Calculated properties

| formula | symmetry | system | functional | remark | result |
|---|---|---|---|---|---|
| zinc-blende SiC | - | hydrogen-vacancy pair (H(i)–V(C)), in its lowest form at each charge | DD-r²SCAN | not checked against measurements | lowest principal value of the force dipole tensor at defect charge q = 0 (positive when it dilates the crystal) -12.0 eV; middle principal value of the elastic dipole tensor Pij at q = 0 (positive = expands the crystal) 7.4 eV; highest principal component of the elastic dipole tensor, P_max (charge state 0, positive for expansion of the host) 10.8 eV |
| HfO2 | Pca21 | N on O's site, in its lowest form at each charge | r2SCAN | not checked against measurements | lowest diagonal component of the elastic dipole tensor in its principal axes, for charge state +1 and a Fermi level at the valence band edge (positive if it swells the crystal) 0.7 eV; intermediate principal value of the elastic dipole tensor (positive = expansive) for charge state +1, Fermi level at the VBM 8.1 eV; largest eigenvalue of the defect force-dipole tensor at charge +1, with the Fermi level at the valence band edge (positive when the defect expands the lattice) 11.4 eV |
| hexagonal La2O3 | P-3m1 | Ge on La's site next to a vacancy of O, in its lowest form at each charge | DD-r²SCAN | not checked against measurements | lowest diagonal component of the elastic dipole tensor in its principal axes, for charge state +3 and a Fermi level at the valence band edge (positive if it swells the crystal) -10.1 eV; intermediate principal value of the elastic dipole tensor (positive = expansive) for charge state +3, Fermi level at the VBM -4.7 eV; largest eigenvalue of the defect force-dipole tensor at charge +3, with the Fermi level at the valence band edge (positive when the defect expands the lattice) 8.8 eV |
| β-Ga2O3 | - | silicon on the gallium site (Si(Ga)), in its lowest form at each charge | DD-r²SCAN | not checked against measurements | lowest diagonal component of the elastic dipole tensor in its principal axes, for charge state +1 and a Fermi level at the valence band edge (positive if it swells the crystal) -6.5 eV; intermediate principal value of the elastic dipole tensor (positive = expansive) for charge state +1, Fermi level at the VBM -6.3 eV; largest eigenvalue of the defect force-dipole tensor at charge +1, with the Fermi level at the valence band edge (positive when the defect expands the lattice) -4.1 eV |
| monoclinic ZrO2 | - | germanium on the zirconium site (Ge(Zr)), in its lowest form at each charge | HSE06 | not checked against measurements | lowest principal value of the force dipole tensor at defect charge q = 0 (positive when it dilates the crystal) -14.6 eV; middle principal value of the elastic dipole tensor Pij at q = 0 (positive = expands the crystal) -5.0 eV; highest principal component of the elastic dipole tensor, P_max (charge state 0, positive for expansion of the host) 1.6 eV |
| w-AlN | - | hydrogen-magnesium pair (H(i)–Mg(Al)), in its lowest form at each charge | HSEsol | not checked against measurements | lowest principal value of the force dipole tensor at defect charge q = 0 (positive when it dilates the crystal) 6.7 eV; middle principal value of the elastic dipole tensor Pij at q = 0 (positive = expands the crystal) 9.2 eV; highest principal component of the elastic dipole tensor, P_max (charge state 0, positive for expansion of the host) 10.7 eV |
| low quartz (SiO2) | - | interstitial helium (He(i)), in the lowest form on its migration path | HSE06 | not checked against measurements | lowest principal value of the force dipole tensor at defect charge q = 0 (positive when it dilates the crystal) 0.3 eV; middle principal value of the elastic dipole tensor Pij at q = 0 (positive = expands the crystal) 1.7 eV; highest principal component of the elastic dipole tensor, P_max (charge state 0, positive for expansion of the host) 3.4 eV |
| beta-Si3N4 | - | oxygen-carbon pair (O(i)–C(Si)), in its lowest form at each charge | HSE06 | not checked against measurements | lowest diagonal component of the elastic dipole tensor in its principal axes, for charge state -2 and a Fermi level at the valence band edge (positive if it swells the crystal) -3.3 eV; intermediate principal value of the elastic dipole tensor (positive = expansive) for charge state -2, Fermi level at the VBM 7.8 eV; largest eigenvalue of the defect force-dipole tensor at charge -2, with the Fermi level at the valence band edge (positive when the defect expands the lattice) 10.8 eV |